DFT results

ScMo<sub>3</sub>N<sub>6</sub> (P6<sub>3</sub>22); r2SCAN; volume 11.8 Å³ per atom
Li<sub>3</sub>MgBeAl<sub>7</sub>Sb<sub>4</sub>Te<sub>8</sub> (P1); r2SCAN+rVV10; volume 29.1 Å³ per atom
GdBi15Te16Se16 (P1); r2SCAN+rVV10; volume 31.5 Å³ per atom
CsScPt<sub>3</sub> (P-3m1); r2SCAN+rVV10; volume 31.3 Å³ per atom